DFT results

When tetragonal HgCd₂S₂Te [#119] is calculated with PET-OMat-S (machine-learned potential), the G_VRH is 14.76 GPa, the E_Hill is 39.90 GPa, the single-crystal elastic constant C11 is 74.05 GPa, the single-crystal elastic constant C12 is 24.71 GPa, the single-crystal elastic constant C13 is 38.29 GPa and the single-crystal elastic constant C33 is 54.79 GPa.